crystal  space group  system  functional  result
D019 WCo₃  -  uniaxial strain ∥ [0001]: -1%  DFT (r2SCAN)  lowest optical phonon at the zone centre (negative if imaginary) 95.49 cm⁻¹
InAl2P2As  P3m1  -  DFT (LDA)  energy of formation -0.42 eV/atom